Calculated properties

Q: What does r2SCAN + T-matrix and Boltzmann transport give for barium substituting for silicon (BaSi) in 4H-silicon carbide (defects of charge -2 on quasi-cubic Si sites of the 4H lattice, mean over crystal directions, ignoring scattering by free carriers) (remark: this method missed its lab check on dopants that give free carriers; the defect's scattering is probably a little low)?
A: The κ_L at 300 K with 1 × 10¹⁷ defects/cm³ is 425 W/m·K, the 300 K lattice thermal conductivity at a defect density of 1E18 cm-3 is 399 W/m·K, the phonon thermal conductivity at 300 K and a defect density of 1 × 10¹⁹ cm⁻³ is 295 W/m·K and the lattice contribution to the thermal conductivity at 300 K with 1 × 10²⁰ defects per cm³ is 125 W/m·K.